{"formula": "CuAu-ordered GaAs0.5P0.5", "sg": "P-4m2", "case": "(001) biaxial strain, ε_∥ = +3%, ε_⊥ = 0", "xc": "GFN1-xTB (tight binding)", "E(ε) − E(0) [meV atom⁻¹]": 17.00, "mean in-plane normal stress in the tension-positive convention [GPa]": 3.667}
{"formula": "In3Ga3WO12", "sg": "R3", "case": "(0001)-plane biaxial strain: +1%", "xc": "PBE", "E(ε) − E(0) [meV atom⁻¹]": 0.885, "mean in-plane normal stress in the tension-positive convention [GPa]": 1.410}
{"formula": "Y2ScInN4", "sg": "I4/mmm", "case": "(110) biaxial strain, ε_∥ = +2%, ε_⊥ = 0", "xc": "PET-OMAD-S+D3(BJ) (machine-learned potential)", "E(ε) − E(0) [meV atom⁻¹]": 12.72, "mean in-plane normal stress in the tension-positive convention [GPa]": 7.623}
{"formula": "HfTiNi2Sn2", "sg": "Pmn2_1", "case": "(100)-plane biaxial strain: +1.5%", "xc": "PET-MAD-S 1.6 (machine-learned potential)", "E(ε) − E(0) [meV atom⁻¹]": 5.584, "mean in-plane normal stress in the tension-positive convention [GPa]": 3.257}
{"formula": "NaCl-type NaH", "case": "(001) biaxial strain, ε_∥ = +1%, ε_⊥ = 0", "xc": "SCAN", "E(ε) − E(0) [meV atom⁻¹]": 0.336, "mean in-plane normal stress in the tension-positive convention [GPa]": 0.592}
{"formula": "Fe5Ni", "sg": "Cmmm", "case": "(001) biaxial strain, ε_∥ = +1.5%, ε_⊥ = 0", "xc": "EAM (force field)", "E(ε) − E(0) [meV atom⁻¹]": 7.399, "mean in-plane normal stress in the tension-positive convention [GPa]": 6.743}
{"formula": "ordered Ge1.5Si1.5N4", "sg": "C2", "case": "[001] axis strained uniaxially by -3%", "xc": "PET-OMAD-S (machine-learned potential)", "E(ε) − E(0) [meV atom⁻¹]": 5.719, "longitudinal stress in uniaxial tension (+) or compression (−) [GPa]": -5.766}
{"formula": "Fe3Co2Ni2", "sg": "Cm", "case": "(010)-plane biaxial strain: +4.5%", "xc": "PBE", "remark": "doubtful: it includes the strain energy of another functional's geometry", "E(ε) − E(0) [meV atom⁻¹]": 12.29}
{"formula": "GeSc2SeTe3", "sg": "Imm2", "case": "+1.5% [001] uniaxial strain, lateral dimensions fixed", "xc": "MACE-MPA-0 (machine-learned potential)", "E(ε) − E(0) [meV atom⁻¹]": 0.918, "longitudinal stress in uniaxial tension (+) or compression (−) [GPa]": 0.660}
{"formula": "Ni2Al", "sg": "P-3m1", "case": "[11-20] axis strained uniaxially by +4.5%", "xc": "SevenNet-0 (machine-learned potential)", "E(ε) − E(0) [meV atom⁻¹]": 6.556, "longitudinal stress in uniaxial tension (+) or compression (−) [GPa]": 4.957}
{"formula": "Ga3AlAs4", "sg": "I-42m", "case": "+1% biaxial strain in the (100) plane", "xc": "r²SCAN", "E(ε) − E(0) [meV atom⁻¹]": 1.604, "mean in-plane normal stress in the tension-positive convention [GPa]": 1.170}
{"formula": "Cs3ZnCl5", "sg": "I4/mcm", "case": "[100] axis strained uniaxially by +0.5%", "xc": "PBEsol", "E(ε) − E(0) [meV atom⁻¹]": 0.014, "longitudinal stress in uniaxial tension (+) or compression (−) [GPa]": 0.066}
{"formula": "rock salt TiN", "sg": "Fm-3m", "case": "+1.5% [110] uniaxial strain, lateral dimensions fixed", "xc": "PET-OMAD-S (machine-learned potential)", "E(ε) − E(0) [meV atom⁻¹]": 3.150, "longitudinal stress in uniaxial tension (+) or compression (−) [GPa]": 7.186}
{"formula": "SnGa2O4", "sg": "Ama2", "case": "+6.75% shear strain between [001] and [100]", "xc": "PET-OMat-S+D3(BJ) (machine-learned potential)", "E(ε) − E(0) [meV atom⁻¹]": 7.470, "shearing stress [GPa]": 2.356}
{"formula": "Ti5Nb2N7", "sg": "C2/m", "case": "(010) biaxial strain, ε_∥ = +2.25%, ε_⊥ = 0", "xc": "PET-OMat-S (machine-learned potential)", "E(ε) − E(0) [meV atom⁻¹]": 19.08, "mean in-plane normal stress in the tension-positive convention [GPa]": 12.81}
{"formula": "anatase HfO2", "case": "(001)-plane biaxial strain: +0.5%", "xc": "vdW-DF", "E(ε) − E(0) [meV atom⁻¹]": 0.675, "mean in-plane normal stress in the tension-positive convention [GPa]": 1.415}